{"formula": "4H-SiC", "case": "migration of the Ca interstitial, +2 charge state", "xc": "CCSD(T) embedded in RPA+", "remark": "this method missed its lab check", "E_mig (within the (0 0 1) plane) [eV]": 2.83}
{"formula": "Al2O3", "sg": "R-3c", "case": "Ag migration by the interstitial mechanism, corundum, charge +2, unpaired electrons: 1", "xc": "DFT (r2SCAN)", "migration barrier for 3D percolation [eV]": 2.06}